First-principles data

With PBEsol, we obtain for the Σ19 (331)[1-10] symmetric tilt grain boundary in fluorite NiSi2 (remark: not checked against measurements) a grain boundary energy of 0.634 J/m².